| Formula | Space group | Case | Method | Remark | Result | measured |
|---|---|---|---|---|---|---|
| Sn2GeSi3N8 | R3m | Ce substituting for Sn (4-fold site), 1 in 4 | DFT-r2SCAN | - | computed widest band gap in the vicinity of the Fermi level 1.115 eV; computed energy separation between the highest filled and lowest empty states 1.115 eV | - |
| KTlPb$_{2}$Br$_{6}$ | No. 146 | - | r2SCAN-L | - | computed widest band gap in the vicinity of the Fermi level 2.798 eV; computed energy separation between the highest filled and lowest empty states 2.798 eV | - |
| CaPd3S4 | Pm-3n | - | B3PW91 | doubtful | computed widest band gap in the vicinity of the Fermi level 0.390 eV; computed energy separation between the highest filled and lowest empty states 0.390 eV | - |
| Mg$_{2}$Cd$_{3}$S$_{4}$Te | No. 119 | copper replacing magnesium, doped with 25% copper | DFT-r2SCAN | - | computed widest band gap in the vicinity of the Fermi level 1.343 eV; computed energy separation between the highest filled and lowest empty states 0.000 eV | - |
| NaBa$_{4}$CuC$_{2}$O$_{10}$ | No. 121 | neutral oxygen vacancy (site 1 of 3), periodic cell with 36 atoms | HISS | - | computed widest band gap in the vicinity of the Fermi level 2.285 eV; computed energy separation between the highest filled and lowest empty states 2.285 eV | - |
| Zn$_{4}$Se$_{3}$Te | No. 25 | - | rVV10 | - | computed widest band gap in the vicinity of the Fermi level 0.893 eV; computed energy separation between the highest filled and lowest empty states 0.893 eV | - |
| Y2CdSe4 | I41/amd | - | DFT-HSE06 | - | computed widest band gap in the vicinity of the Fermi level 1.492 eV; computed energy separation between the highest filled and lowest empty states 1.492 eV | - |
| Ga8PAs7 | P2 | Al substituting for Ga (site 3 of 4), 1 in 16 | HISS | - | computed widest band gap in the vicinity of the Fermi level 1.990 eV; computed energy separation between the highest filled and lowest empty states 1.990 eV | - |
| aluminum nitride (AlN) | - | - | M06-SX | - | computed widest band gap in the vicinity of the Fermi level 6.037 eV; computed energy separation between the highest filled and lowest empty states 6.037 eV | band gap 6.2 eV (2H, direct) |
| tetragonal BaTiO3 | P4mm | Mg substituting for Ti, 25% Mg | DFT-HSE06 | - | computed widest band gap in the vicinity of the Fermi level 3.898 eV; computed energy separation between the highest filled and lowest empty states 0.000 eV | undoped BaTiO3 (tetragonal, P4mm): band gap 3.2 eV (approximate) |
| cinnabar-type mercuric selenide | - | germanium replacing mercury, 1 out of 12 | DFT-HSE06 | - | computed widest band gap in the vicinity of the Fermi level 0.923 eV; computed energy separation between the highest filled and lowest empty states 0.923 eV | undoped HgSe (F-43m): band gap 0.0 eV (zero-gap material) |
| w-boron nitride | No. 186 | - | BLYP+D3 | - | computed widest band gap in the vicinity of the Fermi level 5.636 eV; computed energy separation between the highest filled and lowest empty states 5.636 eV | BN (hexagonal, P63/mmc): band gap 6.4 eV (approximate) |
| Zn$_{3}$Si$_{3}$WO$_{12}$ | No. 146 | lithium replacing zinc, 1 out of 6 | DFT-HSE06 | - | computed widest band gap in the vicinity of the Fermi level 2.621 eV; computed energy separation between the highest filled and lowest empty states 2.317 eV; total spin moment per cell 1 μB; largest atomic spin magnetic moment 0.762 μB | - |
| LiSc$_{2}$RuO$_{6}$ | No. 14 | - | DFT-HSE06 | not the ground state | computed widest band gap in the vicinity of the Fermi level 2.038 eV; computed energy separation between the highest filled and lowest empty states 2.038 eV; largest atomic spin magnetic moment 1.839 μB | - |
| SrRuIrO$_{6}$ | No. 149 | - | r2SCAN+rVV10 | doubtful | computed widest band gap in the vicinity of the Fermi level 0.295 eV; computed energy separation between the highest filled and lowest empty states 0.295 eV | - |
| quicklime (CaO) | - | tellurium replacing calcium, 1 out of 16 | DFT-HSE06 | doubtful: the run may have ended in a false, metastable or unconverged electronic or spin state | computed widest band gap in the vicinity of the Fermi level 1.585 eV; computed energy separation between the highest filled and lowest empty states 1.585 eV; total spin moment per cell 2 μB; largest atomic spin magnetic moment 0.540 μB | undoped CaO (Fm-3m): band gap 7.0 eV |